Relaxed structures from a DFT study of Fe on Ga's site next to P on N's site in GaN (P63mc)

They can include metastable forms and reference structures, such as a clean host or a free molecule. Learned potentials proposed many of the starting structures, and made any amorphous part.

A periodic cell (FeGa149N149P, charge +1, net moment 4 μB), relaxed in HSE06:
300
Lattice="15.9242 0 0 -7.9621 13.7908 0 0 0 15.534" pbc="T T T"
Ga 3.215 1.843 0
Ga 12.708 1.843 0
Ga -1.612 4.622 0
Ga 1.611 4.621 0
Ga 4.783 4.601 0
Ga 11.14 4.601 0
Ga 7.962 10.105 0
Ga -6.358 12.842 0
Ga 6.357 12.842 0
P -0.001 1.839 1.784
N 6.393 1.845 1.946
N 9.53 1.845 1.946
N 7.962 4.6 1.95
N -3.203 7.372 1.946
N 3.202 7.372 1.946
N 6.372 7.353 1.95
N 9.551 7.353 1.95
N -4.771 10.089 1.946
N -1.593 10.113 1.95
N 1.592 10.113 1.95
N 4.77 10.089 1.946
N -0.001 12.871 1.95
N 3.269 1.838 1.951
N 12.654 1.838 1.951
N 4.781 4.599 1.952
N 11.142 4.599 1.952
N -1.635 4.67 1.951
N 1.634 4.67 1.951
N -0.001 7.367 1.953
N 7.962 10.108 1.952
N -6.328 12.798 1.951
N 6.327 12.798 1.951
N -3.175 12.865 1.953
N 3.173 12.865 1.953
Ga 1.815 0.79 2.634
Ga 14.108 0.79 2.634
Ga 4.84 0.911 2.594
Ga 7.962 0.916 2.591
Ga 11.083 0.911 2.594
Ga 3.194 3.683 2.595
Ga 6.375 3.681 2.587
Ga 9.548 3.681 2.587
Ga 12.729 3.683 2.595
Ga -0.001 3.935 2.634
Ga 4.783 6.439 2.587
Ga 7.962 6.435 2.587
Ga 11.141 6.439 2.587
Ga -1.617 6.494 2.594
Ga 1.616 6.494 2.594
Ga -3.183 9.195 2.591
Ga -0.001 9.205 2.589
Ga 3.182 9.195 2.591
Ga 6.369 9.187 2.587
Ga 9.554 9.187 2.587
Ga -4.739 11.901 2.594
Ga -1.583 11.946 2.589
Ga 1.582 11.946 2.589
Ga 4.738 11.901 2.594
Ga 7.962 11.94 2.595
N 4.786 0.916 4.545
N 7.962 0.917 4.543
N 11.137 0.916 4.545
N 3.184 3.677 4.545
N 6.37 3.677 4.54
N 9.553 3.677 4.54
N 12.739 3.677 4.545
N -1.595 6.445 4.545
N 1.594 6.445 4.545
N 4.777 6.437 4.54
N 7.962 6.435 4.54
N 11.147 6.437 4.54
N -3.184 9.195 4.543
N -0.001 9.197 4.541
N 3.183 9.195 4.543
N 6.368 9.193 4.54
N 9.555 9.193 4.54
N -4.771 11.945 4.545
N 4.77 11.945 4.545
N -1.59 11.95 4.541
N 1.589 11.95 4.541
N 7.962 11.952 4.545
N 1.614 0.906 4.554
N 14.309 0.906 4.554
N -0.001 3.703 4.554
Ga -0.001 1.839 5.151
Ga 3.205 1.845 5.193
Ga 6.376 1.841 5.183
Ga 9.547 1.841 5.183
Ga 12.718 1.845 5.194
Ga -1.609 4.611 5.194
Ga 1.608 4.611 5.194
Ga 4.783 4.6 5.177
Ga 7.962 4.598 5.177
Ga 11.14 4.6 5.177
Ga -3.191 7.36 5.183
Ga -0.001 7.362 5.182
Ga 3.19 7.36 5.183
Ga 6.371 7.354 5.177
Ga 9.553 7.354 5.177
Ga -4.776 10.106 5.183
Ga -1.592 10.114 5.18
Ga 1.591 10.114 5.18
Ga 4.775 10.106 5.183
Ga 7.962 10.106 5.177
Ga -6.365 12.85 5.193
Ga 6.364 12.85 5.193
Ga -3.179 12.867 5.182
Ga -0.001 12.87 5.18
Ga 3.178 12.867 5.182
N -0.001 1.839 7.11
N 3.187 1.839 7.138
N 6.371 1.84 7.133
N 9.553 1.84 7.133
N 12.736 1.839 7.138
N -1.595 4.599 7.138
N 1.594 4.599 7.138
N 4.779 4.598 7.128
N 7.962 4.597 7.129
N 11.145 4.598 7.128
N -3.187 7.355 7.133
N -0.001 7.356 7.132
N 3.186 7.355 7.133
N 6.37 7.355 7.129
N 9.554 7.355 7.129
N -4.778 10.111 7.133
N -1.593 10.113 7.131
N 1.592 10.113 7.131
N 4.777 10.111 7.133
N 7.962 10.111 7.128
N -6.37 12.868 7.138
N -3.184 12.87 7.132
N -0.001 12.871 7.131
N 3.183 12.87 7.132
N 6.369 12.868 7.138
Ga 1.591 0.92 7.763
Ga 4.783 0.916 7.768
Ga 7.962 0.918 7.768
Ga 11.14 0.916 7.768
Ga 14.332 0.92 7.763
Ga -0.001 3.676 7.763
Ga 3.191 3.681 7.767
Ga 6.371 3.679 7.767
Ga 9.552 3.679 7.767
Ga 12.732 3.681 7.768
Ga -1.594 6.442 7.768
Ga 1.593 6.442 7.768
Ga 4.779 6.436 7.767
Ga 7.962 6.435 7.765
Ga 11.144 6.436 7.767
Ga -3.185 9.194 7.768
Ga -0.001 9.196 7.767
Ga 3.183 9.194 7.768
Ga 6.369 9.191 7.767
Ga 9.554 9.191 7.767
Ga -4.772 11.948 7.768
Ga 4.771 11.948 7.768
Ga 7.962 11.944 7.767
Ga -1.591 11.951 7.767
Ga 1.59 11.951 7.767
N 1.59 0.92 9.724
N 4.78 0.918 9.718
N 7.962 0.918 9.719
N 11.143 0.918 9.718
N 14.333 0.92 9.724
N -0.001 3.675 9.724
N 3.188 3.679 9.718
N 6.37 3.678 9.719
N 9.554 3.678 9.719
N 12.735 3.679 9.718
N -1.593 6.439 9.718
N 1.592 6.439 9.718
N 4.778 6.436 9.719
N 7.962 6.435 9.718
N 11.146 6.436 9.719
N -3.185 9.194 9.719
N -0.001 9.195 9.718
N 3.184 9.194 9.719
N 6.37 9.193 9.719
N 9.554 9.193 9.719
N -4.775 11.95 9.718
N 4.774 11.95 9.718
N 7.962 11.948 9.718
N -1.592 11.951 9.718
N 1.591 11.951 9.718
Ga 3.194 1.842 10.342
Ga 12.73 1.842 10.342
Ga -1.6 4.603 10.342
Ga 1.599 4.603 10.342
Ga -6.368 12.862 10.342
Ga 6.367 12.862 10.342
Ga -0.001 1.839 10.352
Ga 6.372 1.84 10.353
Ga 9.551 1.84 10.353
Ga 4.781 4.599 10.355
Ga 7.962 4.598 10.354
Ga 11.142 4.599 10.355
Ga -3.188 7.357 10.353
Ga -0.001 7.358 10.353
Ga 3.187 7.357 10.353
Ga 6.37 7.354 10.354
Ga 9.553 7.354 10.354
Ga -4.778 10.11 10.353
Ga -1.592 10.113 10.353
Ga 1.591 10.113 10.353
Ga 4.776 10.11 10.353
Ga 7.962 10.108 10.355
Ga -3.182 12.869 10.353
Ga -0.001 12.871 10.353
Ga 3.181 12.869 10.353
N -0.001 1.839 12.344
N 3.198 1.844 12.298
N 6.372 1.841 12.305
N 9.551 1.841 12.305
N 12.725 1.844 12.298
N -1.604 4.606 12.298
N 1.603 4.606 12.298
N 4.778 4.597 12.308
N 7.962 4.598 12.306
N 11.145 4.597 12.308
N -3.189 7.356 12.305
N -0.001 7.356 12.305
N 3.188 7.356 12.305
N 6.37 7.354 12.306
N 9.553 7.354 12.306
N -4.778 10.109 12.305
N -1.593 10.113 12.305
N 1.592 10.113 12.305
N 4.777 10.109 12.305
N 7.962 10.112 12.308
N -6.368 12.857 12.298
N -3.184 12.87 12.305
N -0.001 12.871 12.305
N 3.183 12.87 12.305
N 6.367 12.857 12.298
Ga 1.632 0.896 12.889
Ga 4.79 0.916 12.939
Ga 7.962 0.918 12.939
Ga 11.133 0.916 12.939
Ga 14.291 0.896 12.889
Ga -0.001 3.724 12.889
Ga 3.191 3.681 12.942
Ga 6.372 3.678 12.942
Ga 9.551 3.678 12.942
Ga 12.733 3.681 12.942
Ga -1.597 6.448 12.939
Ga 1.596 6.448 12.939
Ga 4.779 6.437 12.942
Ga 7.962 6.435 12.942
Ga 11.144 6.437 12.942
Ga -3.184 9.194 12.939
Ga -0.001 9.197 12.941
Ga 3.183 9.194 12.939
Ga 6.369 9.191 12.942
Ga 9.554 9.191 12.942
Ga -4.768 11.942 12.939
Ga 4.767 11.942 12.939
Ga 7.962 11.945 12.942
Ga -1.59 11.95 12.941
Ga 1.589 11.95 12.941
N 1.639 0.892 14.87
N 4.789 0.915 14.892
N 7.962 0.916 14.89
N 11.134 0.915 14.892
N 14.284 0.892 14.87
N -0.001 3.732 14.87
N 3.183 3.677 14.899
N 6.37 3.678 14.895
N 9.553 3.678 14.895
N 12.74 3.677 14.899
N -1.596 6.448 14.892
N 1.595 6.448 14.892
N 4.777 6.436 14.895
N 7.962 6.435 14.894
N 11.146 6.436 14.895
N -3.183 9.195 14.89
N -0.001 9.196 14.894
N 3.182 9.195 14.89
N 6.369 9.193 14.895
N 9.554 9.193 14.895
N -4.768 11.943 14.892
N 4.767 11.943 14.892
N -1.591 11.95 14.894
N 1.589 11.95 14.894
N 7.962 11.953 14.899
Fe -0.001 1.839 15.1
Ga 6.379 1.84 15.528
Ga 9.544 1.84 15.528
Ga 7.962 4.599 15.531
Ga -3.191 7.363 15.528
Ga -0.001 7.363 15.531
Ga 3.19 7.363 15.528
Ga 6.371 7.354 15.531
Ga 9.552 7.354 15.531
Ga -4.774 10.104 15.528
Ga -1.592 10.113 15.53
Ga 1.591 10.113 15.53
Ga 4.773 10.104 15.528
Ga -3.178 12.867 15.531
Ga -0.001 12.87 15.53
Ga 3.177 12.867 15.531

A periodic cell (FeGa149N149P, net moment 5 μB), relaxed in HSE06:
300
Lattice="15.9242 0 0 -7.9621 13.7908 0 0 0 15.534" pbc="T T T"
Ga 4.775 4.596 0
Ga 7.961 4.598 -0.001
Ga 11.148 4.596 0
Ga 6.37 7.354 -0.001
Ga 9.553 7.354 -0.001
Ga 7.961 10.115 0
P -0.001 1.839 1.849
N 6.393 1.844 1.948
N 9.53 1.844 1.948
N -3.202 7.373 1.948
N 3.201 7.373 1.948
N -4.771 10.09 1.948
N 4.769 10.09 1.948
N 3.264 1.833 1.953
N 12.659 1.833 1.953
N 4.779 4.598 1.954
N 7.961 4.6 1.952
N 11.144 4.598 1.954
N -1.628 4.668 1.953
N 1.627 4.668 1.953
N -0.001 7.369 1.954
N 6.372 7.353 1.952
N 9.551 7.353 1.952
N -1.593 10.113 1.952
N 1.592 10.113 1.952
N 7.961 10.111 1.954
N -6.326 12.805 1.953
N 6.325 12.805 1.953
N -3.174 12.864 1.954
N -0.001 12.871 1.952
N 3.172 12.864 1.954
Ga 4.83 0.913 2.592
Ga 7.961 0.917 2.591
Ga 11.093 0.913 2.592
Ga 3.183 3.677 2.59
Ga 6.372 3.68 2.586
Ga 9.551 3.68 2.586
Ga 12.74 3.677 2.59
Ga 4.78 6.437 2.586
Ga 7.961 6.436 2.588
Ga 11.143 6.437 2.586
Ga -1.615 6.485 2.592
Ga 1.613 6.485 2.592
Ga -3.184 9.195 2.591
Ga -0.001 9.203 2.589
Ga 3.182 9.195 2.591
Ga 6.37 9.19 2.586
Ga 9.553 9.19 2.586
Ga -4.746 11.909 2.592
Ga -1.585 11.947 2.589
Ga 1.584 11.947 2.589
Ga 4.745 11.909 2.592
Ga 7.961 11.953 2.59
Ga 1.784 0.808 2.66
Ga 14.139 0.808 2.66
Ga -0.001 3.9 2.66
N 4.789 0.916 4.547
N 7.961 0.917 4.544
N 11.134 0.916 4.547
N 3.184 3.677 4.546
N 6.371 3.677 4.541
N 9.552 3.677 4.541
N 12.739 3.677 4.546
N -1.597 6.448 4.547
N 1.596 6.448 4.547
N 4.777 6.437 4.541
N 7.961 6.436 4.542
N 11.146 6.437 4.541
N -3.183 9.195 4.544
N -0.001 9.197 4.542
N 3.182 9.195 4.544
N 6.368 9.192 4.541
N 9.555 9.192 4.541
N -4.769 11.942 4.547
N -1.59 11.95 4.542
N 1.589 11.95 4.542
N 4.768 11.942 4.547
N 7.961 11.952 4.546
N 1.63 0.897 4.592
N 14.293 0.897 4.592
N -0.001 3.721 4.592
Ga -0.001 1.839 5.138
Ga 3.207 1.844 5.2
Ga 6.376 1.84 5.182
Ga 9.547 1.84 5.182
Ga 12.716 1.844 5.201
Ga -1.609 4.614 5.201
Ga 1.608 4.614 5.2
Ga 4.78 4.599 5.174
Ga 7.961 4.598 5.177
Ga 11.142 4.599 5.174
Ga -3.19 7.36 5.182
Ga -0.001 7.361 5.18
Ga 3.189 7.36 5.182
Ga 6.37 7.354 5.177
Ga 9.553 7.354 5.177
Ga -4.776 10.106 5.182
Ga -1.592 10.114 5.18
Ga 1.591 10.114 5.18
Ga 4.775 10.106 5.182
Ga 7.961 10.109 5.174
Ga -6.363 12.849 5.201
Ga 6.362 12.849 5.201
Ga -3.18 12.868 5.18
Ga -0.001 12.87 5.18
Ga 3.179 12.868 5.18
N -0.001 1.839 7.109
N 3.193 1.842 7.145
N 6.372 1.84 7.133
N 9.551 1.84 7.133
N 12.73 1.842 7.145
N -1.6 4.603 7.145
N 1.599 4.603 7.145
N 4.781 4.599 7.127
N 7.961 4.598 7.13
N 11.142 4.599 7.128
N -3.189 7.357 7.133
N -0.001 7.358 7.132
N 3.187 7.357 7.133
N 6.37 7.354 7.13
N 9.553 7.354 7.13
N -4.778 10.109 7.133
N -1.593 10.113 7.132
N 1.592 10.113 7.132
N 4.777 10.109 7.133
N 7.961 10.108 7.127
N -6.369 12.862 7.145
N -3.183 12.87 7.132
N -0.001 12.871 7.132
N 3.182 12.87 7.132
N 6.367 12.862 7.145
Ga 1.59 0.92 7.755
Ga 4.784 0.916 7.769
Ga 7.961 0.919 7.769
Ga 11.139 0.916 7.769
Ga 14.333 0.92 7.755
Ga -0.001 3.676 7.755
Ga 3.193 3.682 7.769
Ga 6.371 3.679 7.767
Ga 9.552 3.679 7.767
Ga 12.73 3.682 7.769
Ga -1.594 6.443 7.769
Ga 1.593 6.443 7.769
Ga 4.779 6.436 7.767
Ga 7.961 6.436 7.767
Ga 11.144 6.436 7.767
Ga -3.185 9.194 7.769
Ga -0.001 9.196 7.768
Ga 3.184 9.194 7.769
Ga 6.37 9.191 7.767
Ga 9.553 9.191 7.767
Ga -4.772 11.947 7.769
Ga 4.77 11.947 7.769
Ga 7.961 11.942 7.769
Ga -1.591 11.951 7.768
Ga 1.59 11.951 7.768
N 1.593 0.918 9.713
N 4.784 0.916 9.717
N 7.961 0.918 9.72
N 11.139 0.916 9.717
N 14.33 0.918 9.713
N -0.001 3.679 9.713
N 3.191 3.682 9.714
N 6.37 3.678 9.72
N 9.553 3.678 9.72
N 12.732 3.682 9.714
N -1.594 6.443 9.717
N 1.592 6.443 9.717
N 4.778 6.436 9.72
N 7.961 6.436 9.719
N 11.145 6.436 9.72
N -3.185 9.194 9.72
N -0.001 9.195 9.72
N 3.184 9.194 9.72
N 6.369 9.192 9.72
N 9.554 9.192 9.72
N -4.771 11.948 9.717
N 4.77 11.948 9.717
N 7.961 11.944 9.714
N -1.592 11.951 9.72
N 1.59 11.951 9.72
Ga -0.001 1.839 10.343
Ga 3.193 1.842 10.336
Ga 12.73 1.842 10.336
Ga -1.6 4.603 10.336
Ga 1.599 4.603 10.336
Ga -6.369 12.862 10.336
Ga 6.368 12.862 10.336
Ga 6.371 1.84 10.356
Ga 9.552 1.84 10.356
Ga 4.78 4.599 10.358
Ga 7.961 4.597 10.356
Ga 11.143 4.599 10.358
Ga -3.187 7.356 10.356
Ga -0.001 7.358 10.356
Ga 3.186 7.356 10.356
Ga 6.37 7.355 10.356
Ga 9.553 7.355 10.356
Ga -4.778 10.111 10.356
Ga -1.593 10.113 10.356
Ga 1.591 10.113 10.356
Ga 4.776 10.111 10.356
Ga 7.961 10.109 10.358
Ga -3.183 12.87 10.356
Ga -0.001 12.871 10.356
Ga 3.182 12.87 10.356
N -0.001 1.839 12.308
N 3.203 1.846 12.283
N 6.373 1.841 12.307
N 9.55 1.84 12.307
N 12.72 1.846 12.283
N -1.609 4.609 12.283
N 1.608 4.609 12.283
N 4.779 4.598 12.31
N 7.961 4.598 12.309
N 11.144 4.598 12.31
N -3.189 7.357 12.307
N -0.001 7.356 12.307
N 3.188 7.357 12.307
N 6.37 7.354 12.309
N 9.553 7.355 12.309
N -4.778 10.109 12.307
N -1.593 10.113 12.307
N 1.591 10.113 12.307
N 4.776 10.109 12.307
N 7.961 10.11 12.31
N -6.368 12.851 12.283
N -3.185 12.871 12.307
N -0.001 12.871 12.307
N 3.183 12.871 12.307
N 6.366 12.851 12.283
Ga 1.629 0.898 12.881
Ga 4.783 0.919 12.942
Ga 7.961 0.919 12.942
Ga 11.14 0.919 12.942
Ga 14.294 0.898 12.881
Ga -0.001 3.72 12.881
Ga 3.185 3.678 12.94
Ga 6.37 3.678 12.945
Ga 9.553 3.678 12.945
Ga 12.738 3.678 12.94
Ga -1.596 6.441 12.942
Ga 1.595 6.441 12.942
Ga 4.778 6.436 12.945
Ga 7.961 6.436 12.944
Ga 11.145 6.436 12.945
Ga -3.185 9.194 12.942
Ga -0.001 9.195 12.944
Ga 3.184 9.194 12.942
Ga 6.369 9.192 12.945
Ga 9.554 9.192 12.945
Ga -4.774 11.946 12.942
Ga 4.773 11.946 12.942
Ga -1.592 11.951 12.944
Ga 1.591 11.951 12.944
Ga 7.961 11.951 12.94
N 1.665 0.877 14.818
N 14.258 0.877 14.819
N -0.001 3.761 14.819
N 4.791 0.917 14.893
N 7.961 0.917 14.893
N 11.132 0.917 14.893
N 3.18 3.675 14.898
N 6.369 3.679 14.898
N 9.554 3.679 14.898
N 12.743 3.675 14.898
N -1.599 6.449 14.893
N 1.597 6.449 14.893
N 4.778 6.435 14.898
N 7.961 6.436 14.896
N 11.145 6.435 14.898
N -3.184 9.195 14.893
N -0.001 9.197 14.896
N 3.182 9.195 14.893
N 6.37 9.193 14.898
N 9.553 9.193 14.898
N -4.769 11.94 14.893
N 4.767 11.94 14.893
N -1.591 11.95 14.896
N 1.589 11.95 14.896
N 7.961 11.956 14.898
Fe -0.001 1.839 15.138
Ga 3.194 1.832 15.53
Ga 6.375 1.839 15.53
Ga 9.547 1.839 15.53
Ga 12.728 1.832 15.53
Ga -1.592 4.609 15.53
Ga 1.591 4.609 15.53
Ga -3.189 7.36 15.53
Ga -0.001 7.358 15.53
Ga 3.188 7.36 15.53
Ga -4.775 10.107 15.53
Ga -1.593 10.113 15.531
Ga 1.592 10.113 15.531
Ga 4.774 10.107 15.53
Ga -6.359 12.866 15.53
Ga -3.183 12.869 15.53
Ga -0.001 12.871 15.531
Ga 3.181 12.869 15.53
Ga 6.358 12.866 15.53

A periodic cell (FeGa149N149P, charge -1, net moment 4 μB), relaxed in HSE06:
300
Lattice="15.9242 0 0 -7.9621 13.7908 0 0 0 15.534" pbc="T T T"
Ga 4.77 4.594 0
Ga 7.962 4.599 0
Ga 11.154 4.594 0
Ga 6.37 7.355 0
Ga 9.553 7.355 0
Ga 7.962 10.123 -0.001
P 0 1.842 1.799
N 3.266 1.834 1.958
N 6.394 1.844 1.952
N 9.529 1.844 1.952
N 12.658 1.834 1.958
N 4.78 4.599 1.955
N 7.962 4.601 1.954
N 11.143 4.599 1.955
N -1.63 4.67 1.956
N 1.629 4.67 1.956
N -3.202 7.374 1.951
N 0 7.37 1.953
N 3.201 7.374 1.951
N 6.373 7.354 1.953
N 9.551 7.354 1.953
N -4.77 10.09 1.951
N -1.592 10.113 1.952
N 1.592 10.113 1.952
N 4.769 10.09 1.951
N 7.962 10.111 1.954
N -6.324 12.804 1.954
N 6.323 12.804 1.953
N -3.172 12.864 1.954
N 0 12.871 1.953
N 3.171 12.864 1.954
Ga 4.824 0.915 2.591
Ga 7.962 0.918 2.591
Ga 11.099 0.915 2.591
Ga 3.178 3.675 2.585
Ga 6.371 3.68 2.585
Ga 9.553 3.68 2.586
Ga 12.745 3.675 2.585
Ga 4.779 6.436 2.585
Ga 7.962 6.436 2.587
Ga 11.144 6.436 2.585
Ga -1.613 6.478 2.589
Ga 1.612 6.478 2.589
Ga -3.184 9.195 2.591
Ga 0 9.2 2.587
Ga 3.183 9.195 2.591
Ga 6.37 9.193 2.585
Ga 9.553 9.193 2.585
Ga -4.749 11.914 2.589
Ga -1.586 11.948 2.587
Ga 1.585 11.948 2.587
Ga 4.748 11.914 2.589
Ga 7.962 11.961 2.582
Ga 1.752 0.825 2.651
Ga 14.171 0.825 2.651
Ga 0 3.867 2.65
N 4.792 0.916 4.548
N 7.962 0.917 4.545
N 11.131 0.916 4.548
N 3.185 3.678 4.547
N 6.372 3.678 4.542
N 9.552 3.678 4.542
N 12.738 3.678 4.546
N 4.778 6.438 4.541
N 7.962 6.436 4.543
N 11.145 6.438 4.541
N -1.598 6.451 4.547
N 1.597 6.451 4.547
N -3.183 9.196 4.545
N 0 9.198 4.542
N 3.182 9.196 4.545
N 6.368 9.193 4.541
N 9.555 9.193 4.541
N -4.767 11.941 4.547
N -1.589 11.95 4.543
N 1.588 11.95 4.543
N 4.767 11.941 4.547
N 7.962 11.952 4.545
N 1.633 0.896 4.596
N 14.29 0.896 4.596
N 0 3.726 4.597
Ga 0 1.84 5.123
Ga 3.206 1.843 5.196
Ga 6.376 1.841 5.181
Ga 9.548 1.841 5.181
Ga 12.718 1.843 5.196
Ga -1.606 4.614 5.196
Ga 1.605 4.614 5.196
Ga 4.779 4.599 5.172
Ga 7.962 4.598 5.177
Ga 11.144 4.599 5.172
Ga -3.189 7.36 5.181
Ga 0 7.36 5.178
Ga 3.188 7.36 5.181
Ga 6.37 7.355 5.177
Ga 9.553 7.355 5.177
Ga -4.776 10.108 5.181
Ga -1.592 10.114 5.18
Ga 1.591 10.114 5.18
Ga 4.775 10.108 5.181
Ga 7.962 10.112 5.172
Ga -6.363 12.852 5.196
Ga -3.18 12.869 5.179
Ga 0 12.87 5.18
Ga 3.18 12.869 5.179
Ga 6.362 12.852 5.196
N 0 1.839 7.103
N 3.195 1.843 7.143
N 6.373 1.841 7.133
N 9.55 1.841 7.133
N 12.728 1.843 7.143
N -1.601 4.604 7.143
N 1.6 4.605 7.143
N 4.783 4.601 7.126
N 7.962 4.599 7.131
N 11.14 4.601 7.126
N -3.189 7.357 7.133
N 0 7.359 7.131
N 3.188 7.357 7.133
N 6.37 7.355 7.131
N 9.553 7.355 7.131
N -4.777 10.109 7.133
N -1.593 10.113 7.133
N 1.592 10.113 7.133
N 4.776 10.109 7.133
N 7.962 10.107 7.126
N -6.368 12.861 7.143
N -3.182 12.869 7.131
N 0 12.871 7.133
N 3.181 12.869 7.131
N 6.367 12.861 7.143
Ga 1.589 0.922 7.75
Ga 4.784 0.917 7.767
Ga 7.962 0.919 7.77
Ga 11.14 0.917 7.767
Ga 14.335 0.922 7.75
Ga 0 3.674 7.75
Ga 3.193 3.683 7.765
Ga 6.37 3.679 7.768
Ga 9.553 3.679 7.768
Ga 12.731 3.683 7.765
Ga -1.594 6.442 7.768
Ga 1.593 6.442 7.768
Ga 4.779 6.436 7.768
Ga 7.962 6.436 7.767
Ga 11.145 6.436 7.768
Ga -3.185 9.194 7.77
Ga 0 9.195 7.77
Ga 3.184 9.194 7.77
Ga 6.37 9.192 7.767
Ga 9.553 9.192 7.767
Ga -4.772 11.948 7.768
Ga 4.771 11.948 7.768
Ga 7.962 11.943 7.765
Ga -1.592 11.951 7.77
Ga 1.591 11.951 7.77
N 1.594 0.919 9.706
N 4.786 0.915 9.714
N 7.962 0.919 9.72
N 11.138 0.915 9.714
N 14.329 0.919 9.706
N 0 3.679 9.705
N 3.193 3.683 9.708
N 6.37 3.679 9.72
N 9.553 3.679 9.72
N 12.73 3.683 9.708
N -1.593 6.444 9.715
N 1.592 6.444 9.715
N 4.778 6.436 9.72
N 7.962 6.436 9.72
N 11.145 6.436 9.72
N -3.185 9.194 9.72
N 0 9.195 9.721
N 3.184 9.194 9.72
N 6.369 9.193 9.719
N 9.554 9.193 9.719
N -4.77 11.947 9.715
N 4.769 11.947 9.715
N 7.962 11.943 9.709
N -1.591 11.951 9.721
N 1.59 11.951 9.721
Ga 0 1.839 10.348
Ga 3.193 1.843 10.333
Ga 12.731 1.843 10.333
Ga -1.599 4.6 10.336
Ga 1.598 4.6 10.336
Ga -6.369 12.864 10.334
Ga 6.368 12.864 10.334
Ga 6.371 1.839 10.357
Ga 9.553 1.839 10.357
Ga 4.778 4.598 10.36
Ga 7.962 4.597 10.358
Ga 11.145 4.598 10.36
Ga -3.186 7.355 10.358
Ga 0 7.355 10.359
Ga 3.185 7.355 10.358
Ga 6.369 7.355 10.358
Ga 9.554 7.355 10.358
Ga -4.777 10.112 10.357
Ga -1.593 10.113 10.358
Ga 1.592 10.113 10.358
Ga 4.776 10.112 10.357
Ga 7.962 10.112 10.36
Ga -3.184 12.871 10.358
Ga 0 12.871 10.358
Ga 3.183 12.871 10.358
N 0 1.837 12.302
N 6.374 1.841 12.306
N 9.549 1.841 12.306
N 3.21 1.85 12.271
N 12.714 1.85 12.271
N -1.613 4.609 12.273
N 1.612 4.609 12.274
N 4.78 4.599 12.31
N 7.962 4.598 12.309
N 11.143 4.599 12.31
N -3.188 7.357 12.307
N 0 7.354 12.308
N 3.187 7.357 12.307
N 6.37 7.355 12.309
N 9.553 7.355 12.309
N -4.777 10.108 12.306
N -1.592 10.113 12.309
N 1.591 10.113 12.309
N 4.776 10.108 12.306
N 7.962 10.111 12.31
N -6.367 12.847 12.273
N 6.366 12.847 12.273
N -3.184 12.871 12.308
N 0 12.871 12.308
N 3.183 12.871 12.308
Ga 1.634 0.898 12.889
Ga 4.78 0.922 12.946
Ga 7.962 0.92 12.945
Ga 11.143 0.922 12.946
Ga 14.289 0.898 12.889
Ga 0 3.719 12.907
Ga 3.181 3.676 12.943
Ga 6.369 3.678 12.947
Ga 9.554 3.678 12.947
Ga 12.742 3.676 12.943
Ga -1.596 6.433 12.947
Ga 1.595 6.433 12.947
Ga 4.777 6.436 12.947
Ga 7.962 6.436 12.946
Ga 11.147 6.436 12.947
Ga -3.185 9.192 12.945
Ga 0 9.191 12.947
Ga 3.184 9.192 12.945
Ga 6.369 9.195 12.947
Ga 9.554 9.195 12.947
Ga -4.778 11.949 12.946
Ga 4.777 11.949 12.946
Ga -1.593 11.952 12.946
Ga 1.593 11.952 12.946
Ga 7.962 11.958 12.941
N 1.742 0.843 14.793
N 14.181 0.844 14.793
N -0.001 3.809 14.8
N 4.808 0.918 14.895
N 7.962 0.917 14.894
N 11.115 0.918 14.895
N 3.183 3.677 14.898
N 6.371 3.681 14.899
N 9.552 3.681 14.899
N 12.74 3.677 14.898
N 4.78 6.437 14.899
N 7.962 6.437 14.897
N 11.143 6.437 14.899
N -1.605 6.455 14.895
N 1.604 6.455 14.895
N -3.183 9.193 14.894
N 0 9.196 14.897
N 3.182 9.193 14.894
N 6.371 9.193 14.899
N 9.552 9.193 14.899
N -4.761 11.928 14.894
N -1.589 11.949 14.897
N 1.588 11.949 14.897
N 4.761 11.928 14.894
N 7.962 11.959 14.897
Fe 0 1.754 15.086
Ga 3.194 1.827 15.53
Ga 6.378 1.84 15.532
Ga 9.545 1.84 15.532
Ga 12.729 1.827 15.53
Ga -1.57 4.595 15.527
Ga 1.569 4.595 15.527
Ga -3.187 7.358 15.531
Ga 0 7.351 15.527
Ga 3.186 7.358 15.531
Ga -4.773 10.106 15.531
Ga -1.593 10.111 15.531
Ga 1.592 10.111 15.531
Ga 4.772 10.106 15.531
Ga -6.353 12.878 15.527
Ga -3.184 12.871 15.527
Ga 0 12.871 15.531
Ga 3.183 12.872 15.527
Ga 6.352 12.879 15.527
